Computed values

Task: estimate the HSE06 result for Mg5ZnTe6 (P-31m) (+2% uniaxial strain along [0001], other dimensions held).
Answer: ⟨dNN⟩ 2.955 Å, d_min(Zn–first shell) 2.938 Å and maximum first-shell Zn–neighbour separation r_max 2.938 Å